DFT results

InScSiGeO7 (C2), C2 atomic arrangement with 0% mixed pairs; DFT (PBE); E − E(P1 ordering) -0.393 meV per atom